wurtzite AlN, Be_Al–Zr_Al pair, in its lowest form at each charge / hybrid DFT (HSE06) (remark: not checked against measurements) / relaxation volume at charge +1, Fermi level at the top of the valence band: 6.6 Å³ / V_rel (q = +1, EF = CBM): 13.6 Å³ / dE_f/dε_∥ ((001) biaxial strain, tension positive, charge state +1, EF = E_VBM): -44 meV/% / strain sensitivity of the defect formation energy under [100] uniaxial tensile stress, signed minimum over orientations (q = +1, Fermi level at VBM): -18 meV/% / upper limit over orientations of the formation energy vs. tensile strain slope, uniaxial stress along [100], charge +1, Fermi energy at the valence band edge: -14 meV/%
the second intermediate in the aqueous cleavage of the Si-N bond of Si(NH2)F2-NHSiH3 (a cluster model of silicon nitride) by H3PO4 with H3O⁺, 3 further explicit waters, etchant at 1 mol/L, its parts already together, associative path; at this point: adduct / ωB97M-V/SMD//B3LYP-D4 / Wiberg bond index of the Si–N bond to the leaving group: 0.50 / IAO partial charge of the central Si: 1.97 e / leaving N atom charge (IAO): -0.93 e / WBI(Si–O, new bond): 0.67
the gas-phase protolysis WO(OH)F3 + H2O → WO(OH)2F2 + HF / transition-state theory with Eckart tunneling on r2SCAN-D4//ωB97X-D3(BJ) (remark: the same calculation in ωB97M-V missed its lab check on rates) / log10(k∞/cm³ molecule⁻¹ s⁻¹) at 100 °C: -14.5 / log10(k∞/cm³ molecule⁻¹ s⁻¹) at 200 °C: -14.4 / log10(k∞/cm³ molecule⁻¹ s⁻¹) at 300 °C: -14.4 / log10(k∞/cm³ molecule⁻¹ s⁻¹) at 400 °C: -14.4
chlorinated α-Al2O3(0001) with terminal Cl at 5.1 nm⁻² and bridging OH at 5.1 nm⁻², reaction O-H* + Zr(NMe2)4 → O-Zr(NMe2)3* + HNMe2 (first ligand exchange), 1.37 nm² cell / transition-state theory on r2SCAN+rVV10 (remark: this method missed its lab check on barriers; a higher saddle may lie on the way; a lower path may exist) / log k (base 10, s⁻¹) relative to an intermediate as the starting state, T = 100 °C: -34.9 / log k (base 10, s⁻¹) relative to an intermediate as the starting state, T = 200 °C: -24.8 / log k (base 10, s⁻¹) relative to an intermediate as the starting state, T = 300 °C: -18.2 / log k (base 10, s⁻¹) relative to an intermediate as the starting state, T = 400 °C: -13.6
4H-SiC (P63mc), vacancy of Si next to interstitial F, on the quasi-cubic site of Si, net spin 1 μB at charge -2 and 0 μB at charge -3 / DD-r2SCAN (remark: such values missed their lab check) / Franck-Condon photoionization energy for electron release from charge -3: 0.83 eV / vertical emission energy for radiative hole capture at charge state -3: 2.68 eV
the reaction SiCl2OC(CH3)(CHC(CH3)(O))* → acac* + SiCl2* on Sc/Si-terminated ScSi(010) (axes c < a < b), acac: acetylacetonate / r2SCAN+rVV10//rev-vdW-DF2 (remark: not checked against measurements) / reaction energy with each species adsorbed separately: -0.49 eV
W(CH3)6 + SiH3N(CH3)2 → W(N(CH3)2)(CH3)5 + SiH3CH3 (ligand exchange, gas phase) / ωB97X-D3(BJ) / activation entropy ΔS‡ at 298 K and 1 bar for the singlet pathway from isolated reactants: -250.0 J/(mol K) / ZPE correction to the singlet barrier height measured from the isolated reactants: 25.6 kJ mol⁻¹
unsupported (001) nanosheet comprising 6 cationic layers of m-HfO2 (P21/c), 2×1 cell, bare, doped with 2 Dy for Hf and 1 O vacancy per 53 Å² cell, dopants in the middle layers / one-shot HSE06 on r2SCAN+rVV10 orbitals and geometries (remark: not checked against measurements) / solution energy per dysprosium atom from bixbyite Dy2O3, releasing monoclinic HfO2: 0.786 eV per Dy
surface dissociation step CH3CCH* + * → CH3CC* + H* on Hf/N-terminated HfN(100) / optB88-vdW//rev-vdW-DF2 (remark: not checked against measurements) / reaction energy with each species adsorbed separately: -0.03 eV
Rh (Fm-3m), freestanding 3.08-nm-thick (111)-oriented thin film, 14 atomic layers, with 8 H atoms/nm² adsorbed in an ordered layer on the top face / RPBE on rescaled r2SCAN geometries (remark: functionals differ widely on its moments) / Fermi-level DOS normalized per conductor atom: 1.49 states/(eV atom)
zinc-blende ZnTe, Rh_Zn, with the pure elements as reservoirs / rev-vdW-DF2 with HSE06 band edges (remark: not checked against measurements) / formation energy for EF in the middle of the band gap: 2.17 eV / q minimizing the formation energy E_f(q) at EF = Eg/2 above the VBM: 0.00 e
NHN(a) → N2(a) + H(a) on the Pt(111) facet / optB88-vdW//rev-vdW-DF2 (remark: not checked against measurements) / reaction energy with each species adsorbed separately: -0.96 eV
Zr-doped wurtzite Al0.75Sc0.25N with Zr on 6.25% of cation sites and charge-compensating vacancies on 2.08% of cation sites, (0001) film at 0% biaxial strain, one quasi-random Al32Sc12Zr3N48 cell, uniform polarization reversal through the layered hexagonal structure / HSE06 on r2SCAN+rVV10 geometries / theoretical band gap (at the transition state): 2.67 eV
fluorinated hexagonal La2O3(0001), with 15.0 F per nm², band of the La-F stretch of F bonded to three La (mixed with the symmetric La-F stretch of F bonded to two La; antisymmetric La-F stretch of F bonded to three La; one mode per cell), 1.2 nm² cell / DFT-PBEsol (remark: not checked against measurements; one of several forms of this termination; less sure, as it couples to atoms that were held) / infrared intensity I⊥ (per cell, field perpendicular to the surface plane): 17 km/mol
single Pt atom inserted into an amorphous SiCN:H network with 39 at.% H, charge -1, Fermi level at mid-gap, mean over cells' lowest sites / HSE06 on r2SCAN geometries (remark: not checked against measurements; the glass is a bond-switching model) / E_sol (ref. free Pt atom): -3.09 eV
MgO (Fm-3m), Ni on Mg's site, neutral, 2 unpaired electrons / PBEsol (partly with r2SCAN force constants) + T-matrix (remark: not checked against measurements; leaves out scattering by the defect's spin or reorientation) / f_res,min from the phonon scattering phase shifts, sharp or broad resonance: 6.3 THz